A C atom (in C8H21HfO4; bonded to 3 H and C; C-C 1.51 Å; one of 2 alike) of reacted Hf(OEt)4 (turned into C8H21HfO4 (with H from the slab, on O)) on α-cristobalite SiO2(101) with 4.9 single silanols per nm² (coverage 0.61 per nm²) was studied in r2SCAN+rVV10 (remark: other products may be lower), where its C-H bond distance equals 1.09 Å and its height relative to the topmost heavy atom of the surface before adsorption equals 2.2 Å.

Within r2SCAN+rVV10, a C atom (in C6H5S; bonded to H and 2 C) of reacted PhSH (split into C6H5S (on Ru) and H (on Ru)) on bare (0001)-oriented ruthenium surface (adsorption density 0.99 nm⁻²) (remark: other products may be lower) is found to have a C-H bond distance of 1.09 Å, a r(C-C) of 1.44 Å and a height relative to the topmost heavy atom of the surface before adsorption of 2.1 Å.